* bare cubic TaN(100), distorted, surface Ta atom (bonded to 5 N, and to Cl of the adsorbate; 0.5 Å below the adsorbate-free surface's top heavy atom; one of 3 alike) beside reacted GaCl3 (split into Cl2Ga (on Ta) and Cl (on Ta)), coverage 0.65 per nm²: RPBE ΔSCF on r2SCAN+rVV10 geometries (remark: its lab check passed, but had no case like this; the thin slab distorts; the surface is metastable, as it has a lower form; the slab is probably too thin, so it may be 0.4 eV off; its calibration, in a metal, may not carry over; other products may be lower) Ta 4f7/2 binding energy (referenced to the Fermi level, calibrated to one measured line) 23.89 eV